| formula | symmetry | method | shortest Ta–N distance [angstrom] | shortest Sc–N distance [angstrom] |
|---|---|---|---|---|
| Sc5TaN6 | C2/m | r²SCAN | 2.17 | 2.23 |